First-principles data

## ErS in F-43m, no. 216
GGA-PBE results
net magnetization: 1.2 μ_B/atom

## Ge3SO6 in Cmcm, at 4 GPa
PBE0@PBE results
calculated direct band gap: 4.675 eV